DFT results

- aqueous Ge-H hydrolysis of the SiGe model cluster Ge(SiH3)3-H by H2O, 3 further explicit waters, in pure water, direct path with no adduct: PBE0-D3(BJ)/SMD//B3LYP-D4 (remark: this method missed its lab check; ωB97M-V's barriers for Ge and SiGe are far above those from measured etch rates) maximum Gibbs energy rise from the reactants or any minimum to a later transition state at 25 °C 187.9 kJ mol⁻¹, log10(k_Eyring/s⁻¹) per bond at 25 °C in pure water -20.1
- aqueous Si-Si bond oxidation reaction Si(SiH3)(OH)2-SiH3 + H2O2 (cluster model of silicon), 3 further explicit waters, etchant at 1 mol/L, multistep oxidation: PBE0-D3(BJ)/SMD//B3LYP-D4 (remark: this method missed its lab check) maximum Gibbs energy rise from the reactants or any minimum to a later transition state at 25 °C 78.3 kJ mol⁻¹, base-10 logarithm of the per-bond Eyring rate in s⁻¹ at 25 °C and an etchant concentration of 1 mol L⁻¹ -0.9
- H2O2-mediated cleavage of the Nb–N bond in aqueous solution (O–O bond preserved, oxidised niobium nitride surface modelled as a NbO(OH)2-NHNbO(OH)2 cluster), 3 further explicit waters, etchant at 1 mol/L, a path on which the metal first binds the new group: ωB97M-V/C-PCM//B3LYP-D4 (remark: this method missed its lab check; rough, as its top isn't a saddle; the metal has fewer neighbors than in many solids, so may react far more easily than its film; the metal may hold too few waters; ωB97M-V's barriers on metals are below measured ones; forms with a further bridge, which can be much lower, were left out) maximum Gibbs energy rise from the reactants or any on- or off-path minimum to a later transition state at 25 °C 41.7 kJ mol⁻¹, base-10 logarithm of the per-bond Eyring rate in s⁻¹ at 25 °C and an etchant concentration of 1 mol L⁻¹ 5.5
- cleavage of the Si–O bond by HF in water for the Si(OH)3-OSiF3 cluster model of SiO2, 3 further explicit waters, etchant at 1 mol/L, associative path: ωB97M-V/C-PCM//B3LYP-D4 (remark: this method missed its lab check) maximum Gibbs energy rise from the reactants or any minimum to a later transition state at 25 °C 51.1 kJ mol⁻¹, base-10 logarithm of the per-bond Eyring rate in s⁻¹ at 25 °C and an etchant concentration of 1 mol L⁻¹ 3.8